Q: What does r²SCAN give for intermetallic CaY₄Au₅ [P4/mmm]?
A: The average atomic basin volume of calcium from Bader analysis is 14.3 Å³, the average atomic basin volume of yttrium from Bader analysis is 15.5 Å³ and the average atomic basin volume of gold from Bader analysis is 31.2 Å³.

Q: What does r²SCAN give for Lu₂CTe [P6₃/mmc]?
A: The average atomic basin volume of lutetium from Bader analysis is 14.3 Å³, the average atomic basin volume of carbon from Bader analysis is 20.1 Å³ and the average atomic basin volume of tellurium from Bader analysis is 33.6 Å³.